Relaxed structures from a DFT study of an adatom of N on free-standing monolayer MoSi2N4

They can include metastable forms and reference structures, such as a clean host or a free molecule. Learned potentials proposed many of the starting structures, and made any amorphous part.

A slab (Mo36N145Si72, charge -2, net moment 1 μB), relaxed in HSE06:
253
Lattice="17.2989 0 0 -8.6494 14.9813 0 0 0 23" pbc="T T F"
N 1.441 0.839 6.787
N 4.325 0.832 6.809
N 7.208 0.832 6.811
N 10.092 0.833 6.81
N 12.975 0.832 6.812
N 15.858 0.832 6.811
N 0 3.331 6.809
N 2.883 3.331 6.807
N 5.766 3.329 6.81
N 8.65 3.329 6.81
N 11.533 3.329 6.811
N 14.416 3.328 6.813
N -1.442 5.826 6.811
N 1.441 5.827 6.81
N 4.325 5.827 6.809
N 7.208 5.826 6.81
N 10.091 5.826 6.81
N 12.974 5.826 6.811
N -2.883 8.323 6.811
N 0 8.323 6.81
N 2.883 8.323 6.809
N 5.766 8.323 6.809
N 8.65 8.324 6.811
N 11.533 8.324 6.812
N -4.323 10.819 6.809
N -1.441 10.82 6.81
N 1.442 10.82 6.81
N 4.324 10.82 6.81
N 7.206 10.819 6.808
N 10.091 10.82 6.81
N -5.761 13.313 6.787
N -2.882 13.316 6.808
N 0 13.317 6.81
N 2.883 13.317 6.811
N 5.765 13.316 6.809
N 8.643 13.313 6.787
Si 0.003 1.663 7.326
Si 2.88 1.663 7.323
Si 5.763 1.663 7.324
Si 8.648 1.664 7.321
Si 11.535 1.664 7.322
Si 14.42 1.663 7.327
Si -1.439 4.16 7.324
Si 1.442 4.16 7.323
Si 4.323 4.16 7.322
Si 7.207 4.161 7.321
Si 10.092 4.162 7.32
Si 12.976 4.161 7.322
Si -2.883 6.659 7.322
Si 0 6.658 7.322
Si 2.883 6.658 7.321
Si 5.766 6.659 7.32
Si 8.65 6.66 7.321
Si 11.533 6.66 7.322
Si -4.325 9.158 7.324
Si -1.442 9.156 7.322
Si 1.441 9.155 7.32
Si 4.325 9.156 7.321
Si 7.208 9.158 7.322
Si 10.091 9.159 7.325
Si -5.766 11.656 7.325
Si -2.885 11.653 7.323
Si -0.001 11.652 7.321
Si 2.884 11.652 7.321
Si 5.768 11.653 7.323
Si 8.649 11.655 7.324
Si -7.208 14.149 7.285
Si -4.327 14.147 7.324
Si -1.444 14.148 7.322
Si 1.442 14.149 7.321
Si 4.328 14.148 7.324
Si 7.211 14.147 7.326
N 0.006 1.665 9.049
N 2.878 1.666 9.046
N 8.649 1.664 9.049
N 11.534 1.664 9.05
N 4.323 4.161 9.048
N 7.208 4.161 9.048
N 10.092 4.162 9.049
N -2.882 6.659 9.05
N 0 6.659 9.05
N 2.883 6.659 9.049
N 5.766 6.659 9.048
N 8.65 6.66 9.049
N 11.533 6.66 9.05
N -1.441 9.156 9.05
N 1.441 9.155 9.049
N 4.324 9.155 9.049
N 7.208 9.157 9.049
N -5.763 11.657 9.048
N 0 11.652 9.049
N 2.883 11.652 9.049
N 8.646 11.656 9.048
N -7.208 14.149 9
N -4.327 14.144 9.047
N -1.444 14.148 9.05
N 1.442 14.148 9.049
N 7.21 14.144 9.049
N 5.764 1.663 9.05
N 14.419 1.663 9.054
N -1.439 4.159 9.051
N 1.442 4.162 9.05
N 12.976 4.161 9.05
N -4.326 9.158 9.051
N 10.092 9.159 9.052
N -2.884 11.653 9.05
N 5.766 11.652 9.05
N 4.327 14.148 9.051
Mo 5.759 -0.001 10.284
Mo 8.648 -0.001 10.28
Mo 11.535 -0.001 10.281
Mo -1.436 2.491 10.287
Mo 1.442 2.492 10.286
Mo 4.321 2.492 10.283
Mo 7.205 2.495 10.281
Mo 10.091 2.496 10.28
Mo 12.978 2.495 10.282
Mo -2.881 4.993 10.282
Mo 0.001 4.992 10.282
Mo 2.883 4.993 10.281
Mo 5.765 4.993 10.279
Mo 8.649 4.994 10.28
Mo 11.534 4.994 10.281
Mo -4.325 7.493 10.281
Mo -1.441 7.491 10.282
Mo 1.442 7.491 10.281
Mo 4.324 7.491 10.28
Mo 7.208 7.493 10.28
Mo 10.091 7.494 10.281
Mo -5.768 9.996 10.286
Mo -2.884 9.99 10.282
Mo 0 9.988 10.281
Mo 2.883 9.988 10.281
Mo 5.767 9.989 10.281
Mo 8.651 9.994 10.284
Mo -7.208 12.517 10.271
Mo -4.33 12.488 10.286
Mo -1.444 12.485 10.282
Mo 1.441 12.484 10.281
Mo 4.326 12.484 10.282
Mo 7.212 12.486 10.286
Mo -8.621 14.965 10.273
Mo -5.794 14.965 10.27
Mo 5.774 14.979 10.287
N -7.208 14.149 11.423
N 0.016 1.651 11.526
N 2.873 1.653 11.519
N 5.764 1.663 11.512
N 8.649 1.664 11.511
N 11.533 1.664 11.511
N 14.419 1.663 11.514
N -1.441 4.162 11.513
N 1.442 4.164 11.512
N 4.326 4.162 11.51
N 7.208 4.162 11.51
N 10.091 4.162 11.511
N 12.975 4.162 11.512
N -2.883 6.659 11.512
N 0 6.659 11.513
N 2.883 6.659 11.512
N 5.766 6.658 11.51
N 8.649 6.659 11.51
N 11.533 6.659 11.511
N -4.325 9.156 11.512
N -1.441 9.156 11.513
N 1.441 9.155 11.512
N 4.324 9.155 11.512
N 7.207 9.154 11.51
N 10.091 9.159 11.513
N -5.772 11.672 11.524
N -2.882 11.652 11.513
N 0 11.652 11.512
N 2.882 11.652 11.512
N 5.764 11.651 11.512
N 8.654 11.668 11.521
N -4.343 14.145 11.522
N -1.442 14.149 11.511
N 1.441 14.149 11.511
N 4.324 14.149 11.512
N 7.226 14.142 11.525
Si 5.751 1.656 13.247
Si 8.645 1.662 13.244
Si 11.538 1.662 13.244
Si 14.434 1.655 13.25
Si -1.432 4.15 13.247
Si 4.316 4.151 13.243
Si 7.204 4.159 13.243
Si 10.092 4.162 13.243
Si 12.98 4.159 13.245
Si -2.882 6.66 13.245
Si 0 6.655 13.246
Si 2.882 6.654 13.245
Si 5.765 6.659 13.244
Si 8.65 6.664 13.243
Si 11.533 6.664 13.244
Si -4.331 9.172 13.246
Si -1.446 9.159 13.246
Si 1.441 9.156 13.246
Si 4.327 9.157 13.245
Si 7.212 9.167 13.244
Si 10.092 9.174 13.248
Si -0.005 11.654 13.246
Si 2.886 11.654 13.246
Si -1.458 14.147 13.245
Si 1.44 14.148 13.245
Si 4.337 14.146 13.246
Si 0.038 1.621 13.272
Si 2.853 1.623 13.26
Si 1.442 4.147 13.25
Si -5.789 11.713 13.27
Si -2.899 11.662 13.251
Si 5.778 11.659 13.25
Si 8.668 11.696 13.262
Si -4.386 14.141 13.265
Si 7.259 14.14 13.269
N 7.206 0.833 13.745
N 10.091 0.833 13.746
N 12.977 0.832 13.746
N 0.001 3.323 13.741
N 2.885 3.323 13.737
N 5.766 3.327 13.744
N 8.649 3.329 13.745
N 11.533 3.329 13.746
N 14.417 3.327 13.746
N -1.442 5.824 13.747
N 1.442 5.824 13.747
N 4.325 5.824 13.745
N 7.209 5.826 13.745
N 10.091 5.827 13.746
N 12.974 5.826 13.747
N -2.887 8.325 13.747
N -0.002 8.323 13.748
N 2.883 8.322 13.747
N 5.768 8.323 13.746
N 8.651 8.325 13.745
N 11.531 8.325 13.746
N -4.334 10.826 13.74
N -1.446 10.822 13.748
N 1.44 10.821 13.748
N 4.326 10.82 13.747
N 7.212 10.82 13.738
N -2.892 13.322 13.739
N -0.004 13.319 13.746
N 2.883 13.318 13.746
N 5.769 13.319 13.74
N 1.452 0.844 13.842
N 4.322 0.831 13.751
N 15.863 0.829 13.751
N 10.091 10.824 13.751
N -5.767 13.322 13.846
N 8.634 13.301 13.841
Si -7.247 14.155 14.562
N -7.405 14.167 16.213

A slab (Mo36N145Si72, charge +1, net moment 2 μB), relaxed in HSE06:
253
Lattice="17.2989 0 0 -8.6494 14.9813 0 0 0 23" pbc="T T F"
N 1.44 0.831 7.44
N 4.323 0.832 7.432
N 7.208 0.832 7.43
N 10.092 0.832 7.432
N 12.976 0.831 7.44
N 15.857 0.828 7.45
N -0.001 3.325 7.438
N 2.882 3.328 7.431
N 5.766 3.328 7.428
N 8.65 3.328 7.428
N 11.534 3.328 7.431
N 14.416 3.325 7.438
N -1.442 5.824 7.431
N 1.441 5.825 7.43
N 4.324 5.825 7.427
N 7.208 5.825 7.426
N 10.092 5.825 7.427
N 12.975 5.825 7.43
N -2.883 8.323 7.431
N 0 8.323 7.431
N 2.883 8.323 7.429
N 5.766 8.323 7.428
N 8.65 8.323 7.428
N 11.533 8.323 7.429
N -4.326 10.821 7.432
N -1.442 10.821 7.432
N 1.443 10.821 7.432
N 4.327 10.822 7.436
N 7.208 10.821 7.437
N 10.089 10.822 7.436
N -5.77 13.318 7.438
N -2.884 13.317 7.432
N 0.001 13.317 7.432
N 2.887 13.318 7.438
N 5.769 13.318 7.448
N 8.646 13.318 7.448
Si -0.001 1.662 7.934
Si 2.882 1.664 7.922
Si 5.766 1.664 7.919
Si 8.65 1.664 7.919
Si 11.534 1.664 7.922
Si 14.416 1.662 7.934
Si -1.442 4.16 7.922
Si 1.441 4.16 7.92
Si 4.324 4.161 7.917
Si 7.208 4.161 7.916
Si 10.091 4.161 7.917
Si 12.974 4.16 7.92
Si -2.883 6.658 7.919
Si 0 6.658 7.919
Si 2.883 6.658 7.917
Si 5.766 6.658 7.915
Si 8.65 6.658 7.915
Si 11.533 6.658 7.917
Si -4.325 9.156 7.919
Si -1.442 9.156 7.92
Si 1.442 9.156 7.919
Si 4.325 9.155 7.919
Si 7.208 9.155 7.918
Si 10.091 9.155 7.919
Si -5.768 11.653 7.924
Si -2.884 11.653 7.921
Si 0.001 11.653 7.921
Si 2.885 11.653 7.924
Si 5.768 11.653 7.931
Si 8.648 11.652 7.931
Si -7.21 14.149 7.934
Si -4.326 14.149 7.922
Si -1.442 14.149 7.92
Si 1.443 14.149 7.922
Si 4.327 14.149 7.934
Si 7.208 14.148 7.946
N -0.003 1.66 9.672
N 2.881 1.665 9.661
N 5.766 1.664 9.657
N 8.65 1.664 9.657
N 11.534 1.665 9.661
N 14.419 1.66 9.672
N -1.442 4.163 9.66
N 1.442 4.161 9.659
N 4.325 4.161 9.656
N 7.208 4.16 9.655
N 10.091 4.16 9.656
N 12.974 4.161 9.659
N -2.883 6.659 9.658
N 0 6.659 9.658
N 2.883 6.658 9.655
N 5.766 6.656 9.654
N 8.65 6.656 9.654
N 11.533 6.658 9.655
N -4.325 9.156 9.658
N -1.442 9.156 9.659
N 1.441 9.156 9.658
N 4.324 9.154 9.657
N 7.208 9.153 9.656
N 10.092 9.154 9.657
N -5.767 11.652 9.662
N -2.884 11.653 9.659
N 0.001 11.653 9.659
N 2.884 11.652 9.662
N 5.769 11.655 9.669
N 8.646 11.655 9.669
N -7.216 14.149 9.672
N -4.327 14.149 9.661
N -1.442 14.149 9.658
N 1.443 14.149 9.661
N 4.332 14.149 9.672
N 7.208 14.146 9.69
Mo 2.882 0.001 10.89
Mo 5.766 0 10.886
Mo 8.649 0 10.886
Mo 11.534 0.001 10.89
Mo -1.442 2.503 10.889
Mo 1.443 2.499 10.89
Mo 4.325 2.497 10.886
Mo 7.208 2.497 10.884
Mo 10.091 2.497 10.886
Mo 12.973 2.499 10.89
Mo -2.884 4.996 10.888
Mo 0.001 4.996 10.888
Mo 2.885 4.995 10.884
Mo 5.767 4.993 10.882
Mo 8.649 4.993 10.882
Mo 11.531 4.995 10.884
Mo -4.325 7.491 10.885
Mo -1.442 7.492 10.887
Mo 1.442 7.491 10.885
Mo 4.325 7.489 10.882
Mo 7.208 7.488 10.882
Mo 10.091 7.489 10.882
Mo -5.766 9.987 10.887
Mo -2.883 9.988 10.887
Mo 0 9.988 10.887
Mo 2.883 9.987 10.887
Mo 5.767 9.983 10.885
Mo 8.649 9.983 10.885
Mo -7.207 12.482 10.893
Mo -4.325 12.484 10.889
Mo -1.442 12.485 10.887
Mo 1.442 12.484 10.889
Mo 4.324 12.482 10.893
Mo 7.208 12.487 10.916
Mo 5.774 14.974 10.917
Mo 8.641 14.974 10.917
N -0.006 1.674 12.118
N 2.886 1.667 12.118
N 5.767 1.665 12.113
N 8.649 1.665 12.113
N 11.53 1.667 12.118
N 14.422 1.674 12.118
N -1.442 4.167 12.118
N 1.446 4.168 12.115
N 4.326 4.162 12.112
N 7.208 4.161 12.111
N 10.089 4.162 12.112
N 12.97 4.168 12.115
N -2.884 6.661 12.115
N 0.001 6.661 12.115
N 2.885 6.659 12.112
N 5.767 6.656 12.11
N 8.649 6.656 12.11
N 11.531 6.659 12.112
N 4.325 9.15 12.111
N 7.208 9.148 12.111
N 10.091 9.15 12.111
N -4.325 9.155 12.114
N -1.442 9.156 12.115
N 1.442 9.155 12.115
N -5.764 11.65 12.118
N 2.881 11.65 12.118
N 5.761 11.636 12.115
N 8.655 11.636 12.115
N -2.883 11.652 12.115
N -0.001 11.652 12.115
N -7.2 14.148 12.121
N -1.442 14.15 12.114
N 4.317 14.148 12.121
N -4.323 14.15 12.115
N 1.44 14.151 12.115
N 7.208 14.143 12.199
Si 0.059 1.726 13.826
Si 14.356 1.726 13.826
Si 7.208 4.161 13.849
Si 2.887 6.664 13.85
Si 5.768 6.656 13.848
Si 8.648 6.656 13.848
Si 11.528 6.664 13.85
Si 5.753 11.627 13.849
Si 8.662 11.627 13.849
Si 2.893 1.667 13.856
Si 5.769 1.665 13.852
Si 8.647 1.665 13.852
Si 11.523 1.667 13.856
Si -1.442 4.179 13.855
Si 1.457 4.185 13.853
Si 4.329 4.164 13.85
Si 10.086 4.164 13.85
Si 12.959 4.185 13.853
Si -2.885 6.667 13.854
Si 0.001 6.667 13.854
Si 4.322 9.147 13.85
Si 7.208 9.148 13.85
Si 10.094 9.147 13.85
Si -4.324 9.157 13.854
Si -1.442 9.159 13.854
Si 1.441 9.157 13.854
Si -5.763 11.649 13.858
Si 2.88 11.649 13.858
Si -2.882 11.653 13.854
Si -0.001 11.653 13.854
Si -7.2 14.138 13.855
Si -4.32 14.148 13.854
Si -1.442 14.149 13.852
Si 1.436 14.148 13.854
Si 4.316 14.138 13.855
Si 7.208 14.102 14.054
N 1.443 0.836 14.343
N 4.329 0.833 14.344
N 7.208 0.833 14.341
N 10.087 0.833 14.344
N 12.973 0.836 14.343
N 15.857 0.937 14.306
N 2.887 3.334 14.342
N 5.768 3.329 14.34
N 8.648 3.329 14.34
N 11.528 3.334 14.342
N 0.015 3.364 14.347
N 14.401 3.364 14.347
N -1.442 5.838 14.345
N 1.446 5.841 14.344
N 4.326 5.827 14.339
N 7.208 5.824 14.338
N 10.09 5.827 14.339
N 12.969 5.841 14.344
N -2.882 8.328 14.343
N -0.001 8.328 14.343
N 2.881 8.322 14.341
N 5.765 8.318 14.338
N 8.65 8.318 14.338
N 11.535 8.322 14.341
N -4.321 10.819 14.344
N -1.442 10.822 14.343
N 1.438 10.819 14.344
N 4.313 10.802 14.343
N 7.208 10.81 14.336
N 10.102 10.802 14.343
N -5.754 13.316 14.345
N -2.88 13.317 14.343
N -0.003 13.317 14.343
N 2.871 13.316 14.345
N 5.711 13.265 14.339
N 8.704 13.266 14.339
N 15.859 0.139 15.574

A slab (Mo36N145Si72, net moment 1 μB), relaxed in HSE06:
253
Lattice="17.2989 0 0 -8.6494 14.9813 0 0 0 23" pbc="T T F"
N 1.433 0.833 7.928
N 4.316 0.833 7.905
N 7.205 0.831 7.891
N 10.094 0.832 7.896
N 12.98 0.833 7.915
N 15.858 0.832 7.937
N -0.003 3.321 7.928
N 2.876 3.325 7.906
N 5.761 3.327 7.886
N 8.648 3.327 7.881
N 11.535 3.327 7.892
N 14.418 3.324 7.918
N -1.441 5.818 7.911
N 1.438 5.818 7.905
N 4.32 5.823 7.886
N 7.205 5.825 7.876
N 10.092 5.825 7.878
N 12.977 5.823 7.893
N -2.882 8.32 7.897
N -0.001 8.318 7.9
N 2.88 8.321 7.891
N 5.763 8.323 7.881
N 8.649 8.324 7.878
N 11.535 8.324 7.882
N -4.326 10.822 7.897
N -1.442 10.82 7.899
N 1.443 10.82 7.898
N 4.326 10.822 7.896
N 7.207 10.823 7.892
N 10.09 10.824 7.893
N -5.773 13.321 7.91
N -2.887 13.318 7.9
N 0.001 13.317 7.898
N 2.888 13.319 7.905
N 5.77 13.321 7.915
N 8.646 13.322 7.918
Si -0.003 1.663 8.439
Si 2.877 1.665 8.413
Si 5.762 1.664 8.39
Si 8.648 1.664 8.384
Si 11.534 1.665 8.396
Si 14.416 1.664 8.427
Si -1.442 4.157 8.42
Si 1.439 4.157 8.413
Si 4.321 4.159 8.387
Si 7.205 4.16 8.376
Si 10.09 4.161 8.377
Si 12.975 4.16 8.396
Si -2.882 6.656 8.397
Si -0.001 6.654 8.403
Si 2.881 6.655 8.39
Si 5.763 6.657 8.376
Si 8.648 6.658 8.371
Si 11.533 6.658 8.378
Si -4.324 9.155 8.389
Si -1.441 9.154 8.396
Si 1.441 9.154 8.393
Si 4.323 9.154 8.384
Si 7.207 9.155 8.377
Si 10.091 9.156 8.378
Si -5.768 11.654 8.397
Si -2.884 11.653 8.396
Si 0 11.652 8.395
Si 2.884 11.653 8.396
Si 5.767 11.653 8.396
Si 8.648 11.653 8.396
Si -1.443 14.149 8.393
Si 1.443 14.15 8.396
Si 7.208 14.15 8.427
Si -7.212 14.151 8.42
Si -4.329 14.15 8.403
Si 4.328 14.151 8.409
N 2.872 1.666 10.148
N 5.763 1.663 10.123
N 8.648 1.662 10.118
N 11.534 1.666 10.131
N 1.437 4.151 10.148
N 4.321 4.159 10.121
N 7.204 4.159 10.109
N 10.086 4.16 10.11
N 12.973 4.161 10.129
N -2.881 6.656 10.131
N -0.001 6.654 10.137
N 2.88 6.657 10.123
N 5.762 6.656 10.109
N 8.646 6.657 10.104
N 11.533 6.661 10.111
N -4.323 9.156 10.123
N -1.44 9.154 10.13
N 1.441 9.155 10.127
N 4.322 9.155 10.118
N 7.205 9.152 10.11
N 10.094 9.154 10.111
N -5.767 11.656 10.131
N -2.883 11.654 10.13
N 0.002 11.653 10.129
N 2.886 11.655 10.13
N 5.769 11.653 10.131
N 8.648 11.652 10.13
N -1.442 14.149 10.127
N -4.329 14.151 10.137
N 1.445 14.15 10.13
N 4.333 14.153 10.145
N -0.006 1.661 10.179
N 14.417 1.664 10.164
N -1.44 4.151 10.155
N -7.216 14.155 10.155
N 7.208 14.15 10.164
Mo 7.206 2.498 11.346
Mo 10.084 2.5 11.348
Mo 5.766 4.994 11.342
Mo 8.644 4.994 11.337
Mo 11.522 5 11.341
Mo 4.325 7.489 11.346
Mo 7.205 7.486 11.337
Mo 10.088 7.489 11.337
Mo 5.766 9.98 11.349
Mo 8.65 9.975 11.341
Mo 2.883 0.002 11.378
Mo 5.767 0.001 11.359
Mo 8.649 0.001 11.356
Mo 11.531 0.002 11.366
Mo 17.297 -0.001 11.407
Mo 1.436 2.494 11.402
Mo 4.326 2.499 11.358
Mo 12.964 2.504 11.372
Mo 15.855 2.496 11.407
Mo -2.886 4.996 11.369
Mo 0.001 4.993 11.378
Mo 2.885 4.994 11.358
Mo -4.326 7.492 11.353
Mo -1.441 7.491 11.364
Mo 1.442 7.491 11.359
Mo -5.766 9.986 11.353
Mo -2.882 9.988 11.358
Mo 0.001 9.988 11.359
Mo 2.884 9.987 11.356
Mo -4.325 12.485 11.364
Mo -1.44 12.485 11.359
Mo 1.443 12.485 11.361
Mo 4.326 12.482 11.366
Mo 7.208 12.472 11.372
Mo 10.091 12.481 11.369
Mo 5.763 14.979 11.393
N 2.903 1.671 12.601
N 5.773 1.669 12.583
N 8.645 1.669 12.581
N 11.513 1.672 12.591
N 14.401 1.67 12.633
N -1.442 4.168 12.618
N 1.457 4.176 12.601
N 4.334 4.167 12.582
N 7.208 4.164 12.572
N 10.079 4.169 12.571
N 12.944 4.187 12.579
N -2.887 6.663 12.594
N 0.003 6.664 12.598
N 2.89 6.662 12.584
N 5.769 6.657 12.572
N 8.645 6.656 12.566
N 11.521 6.663 12.572
N 4.326 9.149 12.581
N 7.208 9.141 12.571
N 10.09 9.143 12.572
N -4.326 9.155 12.586
N -1.44 9.158 12.591
N 1.444 9.157 12.589
N -5.764 11.646 12.594
N 5.763 11.631 12.591
N 8.657 11.613 12.579
N -2.88 11.652 12.591
N 0.002 11.653 12.59
N 2.884 11.65 12.593
N -7.203 14.145 12.618
N -4.318 14.149 12.598
N 4.322 14.147 12.605
N 7.205 14.134 12.633
N -1.439 14.151 12.589
N 1.44 14.151 12.593
N -0.023 1.651 12.68
Si 2.932 1.679 14.337
Si 5.782 1.668 14.318
Si 8.637 1.668 14.314
Si 11.48 1.678 14.323
Si 14.223 1.836 14.336
Si 1.478 4.197 14.337
Si 4.341 4.171 14.317
Si 7.207 4.165 14.306
Si 10.07 4.173 14.304
Si 12.913 4.249 14.308
Si -2.881 6.675 14.329
Si 0.007 6.671 14.334
Si 2.893 6.67 14.318
Si 5.769 6.656 14.306
Si 8.644 6.655 14.3
Si 11.516 6.682 14.305
Si 4.322 9.143 14.314
Si 7.207 9.131 14.305
Si 10.103 9.129 14.305
Si -4.318 9.159 14.321
Si -1.436 9.162 14.326
Si 1.444 9.16 14.324
Si -5.752 11.646 14.329
Si 5.752 11.599 14.323
Si 8.695 11.555 14.308
Si -2.875 11.654 14.326
Si 0.003 11.654 14.325
Si 2.882 11.651 14.328
Si 7.26 13.896 14.336
Si -4.311 14.149 14.334
Si -1.436 14.149 14.324
Si 1.44 14.149 14.328
Si 4.325 14.149 14.335
Si 0.044 1.69 14.448
Si -1.43 4.178 14.359
Si -7.188 14.15 14.36
N 4.363 0.833 14.826
N 7.213 0.832 14.818
N 10.064 0.833 14.825
N 12.908 0.843 14.835
N 2.915 3.348 14.824
N 5.777 3.333 14.811
N 8.641 3.333 14.808
N 11.505 3.35 14.807
N 14.33 3.481 14.817
N 4.333 5.834 14.811
N 7.208 5.826 14.803
N 10.083 5.834 14.801
N -1.437 5.853 14.834
N 1.461 5.859 14.826
N 12.948 5.886 14.82
N -2.878 8.336 14.823
N 0.005 8.336 14.825
N 2.885 8.328 14.818
N 5.766 8.314 14.808
N 8.652 8.311 14.801
N 11.538 8.326 14.813
N -4.311 10.818 14.822
N -1.435 10.824 14.823
N 1.442 10.823 14.823
N 4.312 10.796 14.825
N 7.213 10.785 14.807
N 10.13 10.766 14.82
N 8.738 13.167 14.817
N -5.742 13.307 14.833
N -2.87 13.315 14.825
N 0.003 13.316 14.823
N 2.882 13.316 14.827
N 5.742 13.253 14.835
N 1.536 0.849 14.853
N 0.061 3.403 14.853
N 16.326 0.341 15.124
N 15.667 1.483 15.124
